DFT results

Calculations on AuCoNi8Sn2 (P3m1) with TM yield a net magnetization of 0.22 μ_B/atom.